Simulation summary

1. La3Rh2As2O4 [I4/mmm]: r2SCAN meta-GGA cell volume per atom 18.1 Å^3/atom
2. tungsten rhenium nitride WRe2N [#187]: r2SCAN meta-GGA cell volume per atom 12.6 Å^3/atom
3. lithium copper oxide LiCuO2 [#12]: r2SCAN meta-GGA cell volume per atom 9.3 Å^3/atom
4. intermetallic Y2Pd5Ga3 [#36]: r2SCAN meta-GGA cell volume per atom 17.4 Å^3/atom
5. intermetallic Rh13Ag3In14 [#123]: r2SCAN meta-GGA cell volume per atom 16.8 Å^3/atom
6. platinum rhodium oxide Pt2Rh3O6 [#164]: r²SCAN+D4 cell volume per atom 11.7 Å^3/atom
7. Fe4B6O13 [Cc]: r²SCAN+U cell volume per atom 11.1 Å^3/atom
8. magnesium zirconium tantalum nitride Mg5ZrTa2N8 [#8]: r2SCAN meta-GGA cell volume per atom 13.3 Å^3/atom
9. intermetallic Sr3Pd [#62]: r2SCAN meta-GGA cell volume per atom 39.4 Å^3/atom
10. intermetallic Cu4Zn3Al [#166]: r2SCAN meta-GGA cell volume per atom 12.5 Å^3/atom
11. lithium indium titanium oxide LiInTi2O6 [#155]: r2SCAN meta-GGA cell volume per atom 10.5 Å^3/atom
12. lutetium selenide LuSe2 [#71]: vdW-DF-cx cell volume per atom 22.6 Å^3/atom
13. CsCuHg5As4Te4Se8 [#82]: r²SCAN+rVV10 cell volume per atom 30.0 Å^3/atom
14. CaGe3Te4 [#160]: r²SCAN+rVV10 cell volume per atom 29.3 Å^3/atom
15. Ga7AlSb4As4 [Pm]: r²SCAN+rVV10 cell volume per atom 25.4 Å^3/atom
16. Re3Si4Te3 [#229]: HSEsol cell volume per atom 17.6 Å^3/atom